First-principles data

| Compound | System | experiment | Functional | Calculated smallest direct gap [eV] |
|---|---|---|---|---|
| rock-salt lithium iodide | pressurized to 2 GPa | LiI (Fm-3m) at ambient pressure: band gap = 6.0 eV | GW (G₀W₀@LDA) | 6.242 |